DFT results

We ran MACE-MPA-0 (machine-learned potential) on tetragonal SrCaSO in I41md and found that its ΔEf is -2.42 eV atom⁻¹.
When Nb substituting for Hf in full-Heusler HfNi2Sn in Fm-3m (1 in 8) is calculated with DFT (LDA) (remark: doubtful: it includes the strain energy of another functional's geometry), the substitutional energy is 1.19 eV.
We ran DFT-HSE06 on a neutral F vacancy (3-fold site) in orthorhombic Sr2CuF6 in Cmce (pure-element reservoirs, 36-atom supercell) (remark: doubtful: it includes the strain energy of another functional's geometry) and found that its ΔEf is 4.38 eV.
We ran DFT-HSE06 on a Ta atom occupying a Nb lattice site in tetragonal Nb2Pd9Bi in P4/mmm (1-in-4 replacement) and found that its electronic density of states near the Fermi level (within about 0.4 eV) is 0.424 states/eV per atom.
When the (0001) surface of Bi2Se3 in R-3c (9.7 Å film) is calculated with DFT-HSE06, the ionization potential is 5.09 eV.
When a Pt atom occupying a Pd lattice site in tetragonal PdTl2 in I4/mcm (1-in-8 replacement) is calculated with DFT (LDA) (remark: doubtful: it includes the strain energy of another functional's geometry), the substitutional energy is 0.26 eV.
When a Sr atom occupying a Ca lattice site in monoclinic BaCaAg2Zn2 in C2/m (1-in-4 replacement) is calculated with DFT-PBEsol (remark: doubtful: it relaxed to a cell whose proportions differ from the given one's by over 8%), the substitutional energy is 0.34 eV.
When the (010) facet of monoclinic Ca2Fe2Ge2N in C2/m (9.8 Å thick layer) is calculated with DFT-HSE06, the workfunction is 3.71 eV.
We ran DFT-r2SCAN on Cr3Pd7 in C2/m (remark: not the ground state) and found that its minimum distance between any two atoms is 2.643 Å.
We ran DFT-r2SCAN on a Sb atom occupying a Te lattice site in a sheet of Pt3TeSe5 (1-in-4 replacement) and found that its substitutional energy is 0.95 eV.
We ran MACE-MPA-0 (machine-learned potential) on Ti2NbSi6 in C222 and found that its softest optical mode frequency at q = 0 (negative if unstable) is 164.2 cm-1.
When a neutral He interstitial in RbCO2 in Pbam (32-atom cell, from the pure elements) is calculated with DFT-r2SCAN, the ΔEf is 0.47 eV.